Calculated properties

- Fr2ThI6 (space group P-3m1), (10-10) surface, 21.8 Å film: PBEsol electron affinity 2.41 eV
- HfZrS2Se2, 2D form: EV93 electron affinity 4.59 eV
- BaOsF6 (space group R-3, #148), (11-20) slab, d_slab = 11.2 Å: HSE06 electron affinity 4.78 eV
- MgLuAlO4 (space group R3m), (11-20) surface, 8.4 Å film: optB88-vdW electron affinity 2.08 eV
- RbCl2 (space group I4/mmm), (100) surface, 9.0 Å film: r²SCAN+SOC electron affinity 3.55 eV
- W2S3Se (space group P21/m), sheet, 2 layers: rev-vdW-DF2 electron affinity 3.87 eV
- W3MoS4Te4, Se incorporated on the S sublattice (Se_S) (site 2 of 2) in a sheet, 1-in-12 replacement: r²SCAN electron affinity 3.86 eV
- Rb2NiSb2, (100) film, about 7 Å thick (on the ordered crystal's own axes), with As for the outermost Sb: HLE16 electron affinity 1.37 eV